Compound	Space group	Method	Result
Ni₂Fe₃VP₆O₂₄	R3	r²SCAN+U	field gradient Vzz (V) 0.57 ×10²¹ V/m²; field gradient's asymmetry (V) 0.00; quadrupole coupling size (V) 0.722 MHz; highest NQR line (V) 0.155 MHz
Pd₁₄MnTe	Amm2	DFT-r2SCAN	net moment 0.11 μB/atom